Calculated properties

When a neutral Se atom on As's site in bare InAs(110) surface (cell cross-section 1.57 nm² parallel to the surface) is calculated with r2SCAN+rVV10, the net Bader charge on the Se atom in the outermost atomic layer is -0.83 e, the Bader charge of Se in the second atomic layer is -0.87 e, the Se Bader charge, third atomic layer is -0.88 e, the q(Se), Bader, 4th atomic layer is -0.86 e and the Bader atomic charge of Se in layer 6 is -0.87 e.